Calculated properties

crystal; case; theory; remark; result
amorphous Al2O3 with a surface OH density of 7.2 nm⁻²; "surface Al atom (bonded to 5 O, and to F of the adsorbate; 2.0 Å below the adsorbate-free surface's top heavy atom) beside intact adsorbed TaF5, coverage 0.90 per nm²"; r²SCAN ΔSCF on r²SCAN+rVV10 geometries; "its lab check passed, but had no case like this; one small patch, and a learned potential made the glass; the surface is metastable, as it has a lower form; its calibration, in a metal, may not carry over; a bond of the surface opens"; Al 2p3/2 BE (vs. E_vac of the adsorbate-free surface, one-point calibration to experiment) 79.70 eV
RuAl(110) (clean surface); "surface Al atom (bonded to 6 Ru and 3 Al, and to Cl of the adsorbate; level with the adsorbate-free surface's top heavy atom; one of 3 alike) beside reacted SiMeCl3 (split into CH3Si (on Al and Ru) and 3 × Cl (on Al and Ru)), coverage 1.00 per nm²"; PBEsol ΔSCF on r²SCAN+rVV10 geometries; "its lab check passed, but had no case like this; its calibration, in a metal, may not carry over; other products may be lower"; BE(Al 2p3/2) relative to the Fermi edge with single-line experimental calibration 72.28 eV